Sr₃Ir₄Ga₄ (I4̄3m, no. 217)
functional: GGA-PBEsol
crystallographic density Dx: 9.49 g/cm^3
DOS at EF: 0.56 per eV per atom

BeAl₇ (Fm3̄m, no. 225)
functional: r²SCAN
crystallographic density Dx: 2.72 g/cm^3
cohesive energy of the solid: 3.53 eV per atom
DOS at EF: 0.282 per eV per atom

Ba4Ti3O10 (Fmm2)
functional: r²SCAN
crystallographic density Dx: 5.95 g/cm^3
decomposition energy (negative if stable): 3 meV atom⁻¹
cohesive energy of the solid: 6.33 eV per atom

chromium sesquiselenide (Cr₂Se₃) (P6₃/mcm, no. 193)
functional: r2SCAN+rVV10
crystallographic density Dx: 5.95 g/cm^3
cohesive energy of the solid: 3.89 eV per atom
DOS at EF: 0.125 per eV per atom
measured: Cr2Se3 (M (monoclinic, I2/m), C2/m): density 5.8 g/cm³; Cr2Se3 (phase not stated): cohesive energy 3.47 eV per atom (heats of formation)

α-GeTe (R3m)
functional: r²SCAN
crystallographic density Dx: 5.94 g/cm^3
decomposition energy (negative if stable): 36 meV atom⁻¹
cohesive energy of the solid: 3.10 eV per atom
measured: density 6.19 g/cm³ (298 K), cohesive energy 589 kJ/mol (heats of formation)

KPdH₄ (P4/mmm, no. 123)
functional: r²SCAN
crystallographic density Dx: 3.78 g/cm^3
decomposition energy (negative if stable): 43 meV atom⁻¹
cohesive energy of the solid: 2.58 eV per atom
DOS at EF: 0.06 per eV per atom

KThPt₂Sb₂ (P3̄m1, no. 164)
functional: r²SCAN
crystallographic density Dx: 8.96 g/cm^3
decomposition energy (negative if stable): -16 meV atom⁻¹
cohesive energy of the solid: 4.86 eV per atom
DOS at EF: 0.29 per eV per atom

BaSn₂Bi (Cmcm, no. 63)
functional: r²SCAN
crystallographic density Dx: 7.15 g/cm^3
cohesive energy of the solid: 3.18 eV per atom
DOS at EF: 0.468 per eV per atom

CsAg (Pm3̄m, no. 221)
functional: r²SCAN
crystallographic density Dx: 4.58 g/cm^3
cohesive energy of the solid: 1.67 eV per atom
DOS at EF: 0.025 per eV per atom

Ba₅Hf₃Sb₂O₁₅ (R3m, no. 160)
functional: r²SCAN
crystallographic density Dx: 7.60 g/cm^3
cohesive energy of the solid: 6.15 eV per atom

LaTi₂O₅F (Pnma, no. 62)
functional: r²SCAN
crystallographic density Dx: 5.01 g/cm^3
decomposition energy (negative if stable): 13 meV atom⁻¹
cohesive energy of the solid: 6.77 eV per atom

beta-lanthanum scandium borate
functional: r²SCAN
crystallographic density Dx: 3.80 g/cm^3
decomposition energy (negative if stable): -6 meV atom⁻¹
cohesive energy of the solid: 7.04 eV per atom
measured: LaSc3(BO3)4 (phase not stated): density 3.8 g/cm³ (single crystal)